With r²SCAN+rVV10, we obtain for a gain peak (mostly the N-H stretch of hydrogen-bonded NH bonded to two Si) in the infrared difference spectrum (after less before, reacting groups only, field normal to the surface, 20 cm-1 line width) of the step N-H* + HfBr4 → N-HfBr3* + HBr on β-Si3N4(0001) (NH2: 6.0 nm⁻², NH: 6.0 nm⁻²) (cell covering 1.5 square nanometres) (remark: not checked against measurements; the product may have lower forms) a gain in integrated IR intensity per cell, taken as that of one line of matching height of 43 km/mol.
With r²SCAN+rVV10, we obtain for a gain peak (mostly the antisymmetric Ge-H stretch of GeH3 bonded to Ge) in the infrared difference spectrum (after less before, reacting groups only, field normal to the surface, 20 cm-1 line width) of the step Ge2H6(g) → Ge2H5* + H* (at the two atoms of one dimer (bare Si and bare Ge)) on (2×1) Si(001) with H termination everywhere else (cell covering 2.4 square nanometres) (remark: not checked against measurements; the product may have lower forms) a gain in integrated IR intensity per cell, taken as that of one line of matching height of 81 km/mol.